First-principles data

[r²SCAN] Ga2Pd5Fe (Pbam, no. 55): magnetic moment per atom = 0.48 μ_B/atom
[r²SCAN] Fe4GdSrC4 (P4/mmm, no. 123): average interband ε₂ between 800 and 2500 nm = 27
[r²SCAN+rVV10] C9H8N12O8 (P-1, no. 2): shortest H–N bond length = 1.01 Å, shortest C–H bond length = 1.08 Å, shortest O–N bond length = 1.21 Å, shortest C–N bond length = 1.29 Å, N–N nearest-neighbor distance = 1.32 Å, C–C nearest-neighbor distance = 1.38 Å
[r²SCAN] Cu2Sc3Y2 (C2/m, no. 12): Y-site Vzz = -5.16 ×10²¹ V/m², asymmetry parameter of the electric field gradient at Y = 0.23, Cu-site Vzz = -4.11 ×10²¹ V/m², asymmetry parameter of the electric field gradient at Cu = 0.86, magnitude of CQ(Cu) = 21.9 MHz, highest-frequency Cu NQR line = 12.2 MHz